Calculated properties

According to PET-OMat-S (machine-learned potential), C₂Mn₆SiSn (P4/mmm, tetragonal) (+1.2% (001) biaxial strain) has an energy relative to the unstrained structure of 3.352 meV atom⁻¹ and an avg. in-plane stress (+ = tension) of 3.724 GPa.
At the Stillinger-Weber (force field) level, Hg₂Te₃Zn (Imm2, orthorhombic) (-0.75% (010) biaxial strain) shows an energy relative to the unstrained structure of 0.787 meV atom⁻¹ and an avg. in-plane stress (+ = tension) of -0.537 GPa.